1. α-FeSi<sub>2</sub>/AlN(0001) Schottky junction: r²SCAN with HSE06 band edges (remark: this method failed its lab check) n-type SBH 2.24 eV, p-type SBH 3.37 eV
2. Pd<sub>3</sub>Ni/a-HfSiO<sub>4</sub> stack: r²SCAN (remark: a learned potential made the glass) metal work function after separation from the dielectric 4.861 eV, unrelaxed work of adhesion 1.001 J/m^2
3. film of Rh(111) on BaO(001): r²SCAN+rVV10 (remark: this method failed a lab check: a work of adhesion's change between two substrates) ideal work of separation (W<sub>sep</sub>) 1.10 J/m^2, work of adhesion (lesser of the work of separation and twice the metal surface energy) 1.10 J/m^2, equilibrium wetting angle θ<sub>eq</sub> 126 °
4. Al<sub>0.375</sub>Ga<sub>0.625</sub>As–In<sub>0.0625</sub>Al<sub>0.1875</sub>Ga<sub>0.75</sub>As heterointerface (substrate: GaAs(001)): HSE06 + SOC CBO (In<sub>0.0625</sub>Al<sub>0.1875</sub>Ga<sub>0.75</sub>As − Al<sub>0.375</sub>Ga<sub>0.625</sub>As) -0.223 eV, VBO (Al<sub>0.375</sub>Ga<sub>0.625</sub>As − In<sub>0.0625</sub>Al<sub>0.1875</sub>Ga<sub>0.75</sub>As) -0.133 eV, computed band gap E<sub>g</sub> of Al<sub>0.375</sub>Ga<sub>0.625</sub>As 1.812 eV, computed band gap E<sub>g</sub> of In<sub>0.0625</sub>Al<sub>0.1875</sub>Ga<sub>0.75</sub>As 1.456 eV